Simulation summary

DFT-PBE predicts that the (110) facet of CsCl-type NiAl (film 18.2 angstroms in thickness) (remark: doubtful: it includes the strain energy of another functional's geometry) has a surface energy per unit area of 1.5 J/m².
r2SCAN+D3(BJ)-ATM gives a sheet of Hf2ZrSe6 in P-31m (2 layers) a computed min. direct gap of 1.553 eV.
PBE+D3 predicts that the (001) facet of rutile SnO2 in #136 (film 6.4 angstroms in thickness) has a conduction band minimum below the vacuum level of 6.3 eV. When SnO2 (P42/mnm) is measured, the electron affinity is 4.45 eV.
DFT-PBEsol gives TaIrSi in #62 a mean density of states in a window of roughly ±0.4 eV centred on EF of 0.315 states/eV per atom.